| crystal | symmetry | system | functional | remark | result |
|---|---|---|---|---|---|
| Ga2BNP2 | Cm | - | PET-MAD-S 1.6 (machine-learned potential) | - | elastic Debye temperature θ_D 608.0 K |
| Hg2Te2Se3S | Cm | +1.5% biaxial strain in the (001) plane, other dimensions held | r²SCAN+D3(BJ) | without LO-TO splitting | highest-frequency Γ mode without LO–TO splitting 305 cm^-1 |
| Al2In2As3Sb | R3m | - | PET-OMat-S (machine-learned potential) | - | elastic stiffness c44 22.32 GPa; Poisson's ratio (Voigt–Reuss–Hill average) 0.287; Vickers hardness predicted by an empirical model 3.825 GPa; v_L (polycrystal) 4.256 km/s; polycrystalline transverse sound velocity 2.327 km/s; elastic Debye temperature θ_D 254.5 K |
| rubidium lithium sulfate | F-43m | in the unit cell of CsLiSO4 | rMGGAC | - | calculated VBM–CBM gap 6.1 eV |
| TiWCr2 | Fm-3m | - | r²SCAN | - | elastic stiffness c44 42.80 GPa; Poisson's ratio (Voigt–Reuss–Hill average) 0.380; v_L (polycrystal) 5.603 km/s; polycrystalline transverse sound velocity 2.469 km/s; elastic Debye temperature θ_D 348.0 K |
| ZnPd6Hf | P4/mmm | (001) plane strained biaxially by +1.5%, remaining dimensions unchanged | HISS | - | DOS near E_F (about ±0.2 eV) 0.347 states/eV per atom; E(ε) − E(0) 7.526 meV/atom; mean in-plane normal stress in the tension-positive convention 5.089 GPa |
| AlCa2GeP | P21/m | - | HSE | - | electron effective mass 0.26 m_0 |
| Au2IrCr | P4/mmm | - | WC | - | DOS near E_F (about ±0.4 eV) 0.935 states/eV per atom; spin polarization near the Fermi level 71.72 %; maximum spin magnetic moment on a single atom 3.096 Bohr magnetons |